RPBE//r2SCAN+rVV10 gives the etch step (*O)2SiF2 + HF(g) + H2O(g) → (*O)SiF3 + *OH + H2O(g) (HF breaking the Si-O back bond, with H2O as the proton's relay) on a-SiO₂ with F at an areal density of 4.1 × 10¹⁴ cm⁻² (at the Si that starts bonded to F at 1.56, F at 1.58, O at 1.60 and O at 1.61 Å, whose 1.61 Å bond breaks, 1.45 nm² cell) (remark: r2SCAN+rVV10 missed its lab check on barriers; one patch of a glass that a learned potential made; one site of one small amorphous model; the surface is metastable, as it has a lower form) a ΔE‡ relative to the adsorbed reactants of 0.29 eV, a relative TS energy (separated reactants = 0) of 0.27 eV, a transition-state energy relative to the adsorbed products of 0.56 eV and an overall energy barrier (largest increase from any state to a subsequent one, including desorption) of 0.35 eV.
ωB97M-V//r2SCAN+rVV10 with a CCSD(T) cluster correction gives the etch step (*Si)SiH(OH)2 + HF(g) + H2O(g) → *SiH + H2O(g) + SiHF(OH)2(g) (HF breaking the last Si-Si back bond, with H2O as the proton's relay) on Si(111) with one H bonded to every outermost Si atom (1.15 nm² cell) (remark: r2SCAN+rVV10 missed its lab check on barriers; a lower path may exist) an intrinsic barrier from the adsorbed state of 1.99 eV, a transition-state energy vs. reactants at infinite separation of 1.05 eV and an ETS − E_products(ads) of 2.95 eV.